{"formula": "clean GaN (11-20)", "case": "reaction In (adatom) + Ga (top layer) → In (top layer) + Ga (adatom) (an adatom's exchange into the top layer), 1.14 nm² cell", "xc": "transition-state theory on rev-vdW-DF2//r2SCAN+rVV10", "remark": "not checked against measurements; its electronic state is in doubt", "base-10 logarithm of the barrier-crossing rate constant in s⁻¹ at 700 °C": 2.1, "base-10 logarithm of the barrier-crossing rate constant in s⁻¹ at 900 °C": 4.0, "base-10 logarithm of the barrier-crossing rate constant in s⁻¹ at 1100 °C": 5.3}
{"formula": "amorphous SiO2 with a surface OH density of 4.1 nm⁻²", "case": "reaction O-H* + SiH2(NEt2)2 → O-SiH(NEt2)2* + H2 (first ligand exchange), 1.45 nm² cell", "xc": "transition-state theory on HSE06-D3(BJ)//r2SCAN+rVV10 with a ωB97M-V cluster correction", "remark": "r2SCAN+rVV10 missed its lab check on barriers; one patch of a glass that a learned potential made", "common logarithm of the rate coefficient in s⁻¹ for reaction from the adsorbed state at T = 100 °C": -7.1, "common logarithm of the rate coefficient in s⁻¹ for reaction from the adsorbed state at T = 200 °C": -3.0, "common logarithm of the rate coefficient in s⁻¹ for reaction from the adsorbed state at T = 300 °C": -0.4, "common logarithm of the rate coefficient in s⁻¹ for reaction from the adsorbed state at T = 400 °C": 1.5}
{"formula": "Si(111) whose top-layer Si atoms each carry one H", "case": "etch step (*Si)SiCl3 → *SiCl + SiCl2(g) (SiCl2 leaving), 1.15 nm² cell", "xc": "transition-state theory on ωB97M-V//r2SCAN+rVV10 with a CCSD(T) cluster correction", "remark": "r2SCAN+rVV10 missed its lab check on barriers", "log10 of the first-order rate constant k (s⁻¹) for crossing the barrier at 25 °C": -21.3, "log10 of the first-order rate constant k (s⁻¹) for crossing the barrier at 250 °C": -6.5, "log10 of the first-order rate constant k (s⁻¹) for crossing the barrier at 600 °C": 1.4}
{"formula": "otherwise H-covered Si(001)-2×1", "case": "reaction Si2H5* → SiH* + SiH4(g) (elimination from an adsorbed fragment; the group's SiH3 leaves with one of its own H atoms) at the two atoms of one dimer (Ge-Si2H5 and Ge-H), 2.36 nm² cell", "xc": "transition-state theory on rev-vdW-DF2//r2SCAN+rVV10", "remark": "not checked against measurements; the products lie above the transition state", "log10 k (s⁻¹) for barrier crossing from the initial state of the path, 400 °C": 1.2, "log10 k (s⁻¹) for barrier crossing from the initial state of the path, 600 °C": 4.1, "log10 k (s⁻¹) for barrier crossing from the initial state of the path, 800 °C": 5.9, "log10 k (s⁻¹) for barrier crossing from the initial state of the path, 1000 °C": 7.1}
{"formula": "clean AlAs (110)", "case": "reaction In (adatom) + Al (top layer) → In (top layer) + Al (adatom) (an adatom's exchange into the top layer), 1.36 nm² cell", "xc": "transition-state theory on RPBE//r2SCAN+rVV10", "remark": "not checked against measurements", "base-10 logarithm of the barrier-crossing rate constant in s⁻¹ at 400 °C": 1.1, "base-10 logarithm of the barrier-crossing rate constant in s⁻¹ at 550 °C": 3.2, "base-10 logarithm of the barrier-crossing rate constant in s⁻¹ at 700 °C": 4.7}
{"formula": "β-phase Si3N4(0001) with surface group densities of 6.0 nm⁻² (NH2) and 6.0 nm⁻² (NH)", "case": "reaction N-H* + N-Hf(NH2)3* → (N)2Hf(NH2)2* + NH3 (condensation; following N-H* + HfCl4 → N-HfCl3* + HCl and then N-HfCl3* + NH3 → N-HfCl2(NH2)* + HCl and then N-HfCl2(NH2)* + NH3 → N-HfCl(NH2)2* + HCl and then N-HfCl(NH2)2* + NH3 → N-Hf(NH2)3* + HCl; the grafted Hf is bonded to one N and two NH2 of the surface), 1.50 nm² cell", "xc": "transition-state theory on HSE06-D3(BJ)//r2SCAN+rVV10", "remark": "not checked against measurements", "base-10 logarithm of the barrier-crossing rate constant in s⁻¹ at 100 °C": 10.1, "base-10 logarithm of the barrier-crossing rate constant in s⁻¹ at 200 °C": 10.7, "base-10 logarithm of the barrier-crossing rate constant in s⁻¹ at 300 °C": 11.1, "base-10 logarithm of the barrier-crossing rate constant in s⁻¹ at 400 °C": 11.4}
{"formula": "AlN(10-10) fully covered by NH2 on the top Al sites and H on the top N sites, one per site", "case": "reaction N-AlMe(OiPr)* + NH3 → N-Al(NH2)(OiPr)* + CH4 (co-reactant's ligand exchange; following N-H* + AlMe2(OiPr) → N-AlMe(OiPr)* + CH4; the grafted Al is bonded to one N and one NH2 of the surface), 0.93 nm² cell", "xc": "transition-state theory on rev-vdW-DF2//r2SCAN+rVV10", "remark": "r2SCAN+rVV10 missed its lab check on barriers; a lower path may exist", "log10 of the rate coefficient in s⁻¹ for crossing the barrier out of the adsorbed state at 300 °C": -4.4, "log10 of the rate coefficient in s⁻¹ for crossing the barrier out of the adsorbed state at 400 °C": -1.8}
{"formula": "otherwise H-covered 4H-SiC(000-1) with bilayer steps", "case": "reaction CH3* + H* → CH4(g) (recombinative desorption) at an atom of a step's edge and a top atom bonded to it (Si-CH3 and C-H), 2.62 nm² cell", "xc": "transition-state theory on ωB97M-V//r2SCAN+rVV10", "remark": "r2SCAN+rVV10 missed its lab check on barriers", "base-10 logarithm of the barrier-crossing rate constant in s⁻¹ at 1100 °C": 0.7, "base-10 logarithm of the barrier-crossing rate constant in s⁻¹ at 1350 °C": 2.7, "base-10 logarithm of the barrier-crossing rate constant in s⁻¹ at 1600 °C": 4.2}
{"formula": "pristine GaN(10-10)", "case": "etch step *NH2 + *NH → *N + NH3(g) (NH3 forming from NH2 and a neighbouring NH; once the site has reacted with 3 HF), 0.99 nm² cell", "xc": "transition-state theory on r2SCAN+rVV10", "remark": "not checked against measurements; the initial surface may have a lower form; the products lie above the transition state", "log₁₀[k(25 °C)/s⁻¹] for the barrier-crossing step": -37.0, "log₁₀[k(250 °C)/s⁻¹] for the barrier-crossing step": -15.1, "log₁₀[k(600 °C)/s⁻¹] for the barrier-crossing step": -3.4}
{"formula": "hydroxylated m-HfO2(-111) with 2.3 terminal and 2.3 bridging OH groups per nm²", "case": "reaction O-H* + HfBr4 → O-HfBr3* + HBr (first ligand exchange), 1.31 nm² cell", "xc": "transition-state theory on ωB97M-V//r2SCAN+rVV10", "remark": "r2SCAN+rVV10 missed its lab check on barriers; a lower path may exist; other bonds change too; the products lie above the transition state", "log10 of the rate coefficient in s⁻¹ for crossing the barrier out of the adsorbed state at 100 °C": 1.4, "log10 of the rate coefficient in s⁻¹ for crossing the barrier out of the adsorbed state at 200 °C": 3.8, "log10 of the rate coefficient in s⁻¹ for crossing the barrier out of the adsorbed state at 300 °C": 5.3, "log10 of the rate coefficient in s⁻¹ for crossing the barrier out of the adsorbed state at 400 °C": 6.4}
{"formula": "H-covered Ge(001)-2×1", "case": "reaction H* + H* → H2(g) (recombinative desorption) with one atom from each of two neighbouring top atoms that aren't dimerised (GeH-H and GeH-H), 2.56 nm² cell", "xc": "transition-state theory on rev-vdW-DF2//r2SCAN+rVV10", "remark": "r2SCAN+rVV10 missed its lab check on barriers; a lower path may exist", "base-10 logarithm of the barrier-crossing rate constant in s⁻¹ at 300 °C": -0.3, "base-10 logarithm of the barrier-crossing rate constant in s⁻¹ at 400 °C": 2.1, "base-10 logarithm of the barrier-crossing rate constant in s⁻¹ at 500 °C": 3.8}
{"formula": "H-covered Si(001)-2×1, with one As atom in the nearest like top site that isn't bonded to the site", "case": "reaction H* + H* → H2(g) (recombinative desorption) at the two atoms of one dimer (Si-H and Si-H), no H on As, 2.36 nm² cell", "xc": "transition-state theory on RPBE//r2SCAN+rVV10", "remark": "r2SCAN+rVV10 missed its lab check on barriers", "base-10 logarithm of the barrier-crossing rate constant in s⁻¹ at 400 °C": -5.1, "base-10 logarithm of the barrier-crossing rate constant in s⁻¹ at 600 °C": -0.8, "base-10 logarithm of the barrier-crossing rate constant in s⁻¹ at 800 °C": 1.8, "base-10 logarithm of the barrier-crossing rate constant in s⁻¹ at 1000 °C": 3.7}
{"formula": "Si(001)-(2×1), otherwise clean, 1 subsurface P atom under the site", "case": "reaction H* + H* → H2(g) (recombinative desorption) at neighbouring atoms of two dimers in one row (Si-H and Si-H), 2.36 nm² cell", "xc": "transition-state theory on HSE06-D3(BJ)//r2SCAN+rVV10", "remark": "r2SCAN+rVV10 missed its lab check on barriers; a bare dimer is flat rather than buckled in some state; its electronic state is in doubt", "base-10 logarithm of the barrier-crossing rate constant in s⁻¹ at 400 °C": -4.4, "base-10 logarithm of the barrier-crossing rate constant in s⁻¹ at 600 °C": -0.2, "base-10 logarithm of the barrier-crossing rate constant in s⁻¹ at 800 °C": 2.4, "base-10 logarithm of the barrier-crossing rate constant in s⁻¹ at 1000 °C": 4.1}
{"formula": "clean Si(001)-(2×1) surface with Ge as the topmost atomic layer", "case": "reaction S (adatom) + Ge (top layer) → S (top layer) + Ge (adatom) (an adatom's exchange into the top layer), 2.36 nm² cell", "xc": "transition-state theory on RPBE//r2SCAN+rVV10", "remark": "not checked against measurements; a spin crossing wasn't calculated; its electronic state is in doubt", "base-10 logarithm of the barrier-crossing rate constant in s⁻¹ at 400 °C": 6.4, "base-10 logarithm of the barrier-crossing rate constant in s⁻¹ at 600 °C": 8.0, "base-10 logarithm of the barrier-crossing rate constant in s⁻¹ at 800 °C": 9.0, "base-10 logarithm of the barrier-crossing rate constant in s⁻¹ at 1000 °C": 9.6}
{"formula": "hexagonal La2O3(0001) hydroxylated to 10.0 OH/nm²", "case": "reaction O-H* + O-HfCl3* → (O)2HfCl2* + HCl (later ligand exchange; following O-H* + HfCl4 → O-HfCl3* + HCl; the grafted Hf is bonded to one O and two OH of the surface), 1.20 nm² cell", "xc": "transition-state theory on ωB97M-V//r2SCAN+rVV10", "remark": "r2SCAN+rVV10 missed its lab check on barriers; a lower path may exist; the products lie above the transition state; the saddle may be that of another motion", "base-10 logarithm of the barrier-crossing rate constant in s⁻¹ at 100 °C": -10.8, "base-10 logarithm of the barrier-crossing rate constant in s⁻¹ at 200 °C": -5.5, "base-10 logarithm of the barrier-crossing rate constant in s⁻¹ at 300 °C": -2.1, "base-10 logarithm of the barrier-crossing rate constant in s⁻¹ at 400 °C": 0.3}
{"formula": "Si(001)-(2×1):H with one Sb atom immediately below the reaction site, which is itself not part of the H coverage", "case": "reaction Cl* + H* → HCl(g) (recombinative desorption) at neighbouring atoms of two dimers in one row (Si-Cl and Si-H), 2.36 nm² cell", "xc": "transition-state theory on RPBE//r2SCAN+rVV10", "remark": "r2SCAN+rVV10 missed its lab check on barriers; the products lie above the transition state", "base-10 logarithm of the barrier-crossing rate constant in s⁻¹ at 400 °C": 0.0, "base-10 logarithm of the barrier-crossing rate constant in s⁻¹ at 600 °C": 3.1, "base-10 logarithm of the barrier-crossing rate constant in s⁻¹ at 800 °C": 5.1, "base-10 logarithm of the barrier-crossing rate constant in s⁻¹ at 1000 °C": 6.4}